Simulation summary

Task: estimate the r2SCAN result for a Hf dopant on an Yb site (Hf_Yb) (20-fold site) in YbCuAl2 (C2/m) (1 out of 9).
Answer: substitution energy 1.02 eV

Q: What does vdW-DF give for a Cd dopant on an Al site (Cd_Al) in GaAlPAs (Pmm2) (1 out of 8) (remark: doubtful: it includes the strain energy of another functional's geometry)?
A: The substitution energy is 1.90 eV.

Task: estimate the HSE06 result for a Bi dopant on a Sn site (Bi_Sn) in Pb3SnS4 (Pm) (1 out of 4) (remark: doubtful: it includes the strain energy of another functional's geometry).
Answer: substitution energy 0.91 eV

Task: estimate the OFR2 result for a Zn dopant on a Ti site (Zn_Ti) in TiAl2 (I41/amd) (1 out of 8) (remark: doubtful: it includes the strain energy of another functional's geometry).
Answer: substitution energy 1.74 eV

Q: What does MACE-MPA-0+D3(BJ) (machine-learned potential) give for As substituting for Se (site 4 of 5) in Hf2Zr2S3Se5 (P1) (1 in 10)?
A: The substitution energy is 1.85 eV.

Q: What does HSE06 give for a Sn dopant on a vanadium site (Sn_V) in VTe2 (P-3m1) (1 out of 9) (remark: doubtful: it includes the strain energy of another functional's geometry)?
A: The substitution energy is 1.69 eV.

Task: estimate the r2SCAN result for a Rh dopant on an Al site (Rh_Al) in MgAl2O4 (Cmcm) (1 out of 12).
Answer: substitution energy 6.38 eV

Task: estimate the MACE-MPA-0 (machine-learned potential) result for In substituting for Zn (8-fold site) in Ca4Zn3Sn (R-3m) (1 in 12).
Answer: substitution energy -0.53 eV

Task: estimate the r2SCAN result for La substituting for Sr in Ba5Sr2Ca5 (C2/m) (1 in 6).
Answer: substitution energy 0.49 eV

Q: What does PBEsol give for a Sb dopant on a P site (Sb_P) in RbPS3 (Immm) (1 out of 8)?
A: The substitution energy is 1.35 eV.

Task: estimate the PBEsol result for a Te dopant on a P site (Te_P) in InGa3PAs3 (P3m1) (1 out of 4) (remark: doubtful).
Answer: substitution energy 0.52 eV

Q: What does rMS-RPBEl give for a Si dopant on a Ga site (Si_Ga) in Sr3Ga3Ge2TaO14 (P321) (1 out of 6) (remark: doubtful: it includes the strain energy of another functional's geometry)?
A: The substitution energy is -0.60 eV.

Q: What does LDA give for an O dopant on a N site (O_N) (site 3 of 8) in InGa4Al3N8 (Pm) (1 out of 16) (remark: doubtful: it includes the strain energy of another functional's geometry)?
A: The substitution energy is -0.50 eV.

Q: What does PET-MAD-S 1.6 (machine-learned potential) give for a Ge dopant on a P site (Ge_P) in MgHgSn2P4 (I-4) (1 out of 16)?
A: The substitution energy is 1.22 eV.

Task: estimate the SCAN+rVV10 result for a Cd dopant on an In site (Cd_In) (next to 2 Sb and 2 Te) in AgIn3Sb2Te2 (P-4m2) (1 out of 12) (remark: doubtful: it includes the strain energy of another functional's geometry).
Answer: substitution energy 0.35 eV

Task: estimate the HSE06 result for a Hf dopant on a Ti site (Hf_Ti) (6-fold site) in Ti4Cu2O (Fd-3m) (1 out of 16).
Answer: substitution energy 0.34 eV

Task: estimate the HSE06 result for a Ge dopant on a Ga site (Ge_Ga) in chalcopyrite CuGaTe2 (I-42d) (1 out of 8) (remark: doubtful: it includes the strain energy of another functional's geometry).
Answer: substitution energy 1.66 eV

Task: estimate the HSE06 result for a Si dopant on a Ga site (Si_Ga) (next to 1 P and 3 Sb) in Ga8P3As2Sb3 (P3m1) (1 out of 24).
Answer: substitution energy 1.22 eV

Task: estimate the r2SCAN+SOC result for Sn substituting for Ge in Y4Ge2N (I4/mmm) (1 in 10) (remark: doubtful: it includes the strain energy of another functional's geometry).
Answer: substitution energy 0.13 eV

Q: What does MACE-MPA-0 (machine-learned potential) give for a Ti dopant on a vanadium site (Ti_V) (next to 4 Mo, 4 Pd and 6 V) in V3Mo2Pd (P4/mmm) (1 out of 12)?
A: The substitution energy is -0.58 eV.

Task: estimate the PET-OMat-S+D3(BJ) (machine-learned potential) result for a Ge dopant on a N site (Ge_N) in SiC2N4 (Pn-3m) (1 out of 16).
Answer: substitution energy 5.20 eV

Q: What does PBEsol give for a Li dopant on a Sn site (Li_Sn) in hexagonal Ti3Sn (1 out of 6)?
A: The substitution energy is 2.54 eV.

Task: estimate the PBEsol result for a Nb dopant on a Sc site (Nb_Sc) in zircon-type ScVO4 (1 out of 6).
Answer: substitution energy 3.59 eV

Q: What does r2SCAN+rVV10 give for Ge substituting for Si in Ba3Ga3Si2NbO14 (P321) (1 in 4)?
A: The substitution energy is 3.76 eV.